Calculated properties

rev-vdW-DF2 gives the band of the symmetric N-H stretch of NH2 bonded to N and Ru (one mode per cell) at the reacting site after the step O-Ru(EtCp)* + N2H4 → O-Ru(NHNH2)* + EtCpH (earlier: Ru(EtCp)(dmpd) binds at O-H and loses dmpd as Hdmpd; dmpd = 2,4-dimethylpentadienyl) on hydroxylated α-cristobalite SiO₂(101) (single silanols, 4.9 OH/nm²) (1.6 nm² cell) (remark: not checked against measurements; the product may have lower forms) an infrared intensity per cell for polarization perpendicular to the surface of 1.7 km/mol.